Simulation summary

1. ordered Al0.25Ga0.75As0.5P0.5 (Cmm2): DFT-PBE energy of mixing from AlGa3P4 and AlGa3As4 in the P-43m structure 7.991 meV/atom
2. AlGa3As3P (R3m): GFN1-xTB (tight binding) energy of mixing from AlGa3P4 and AlGa3As4 in the P-43m structure -16.10 meV/atom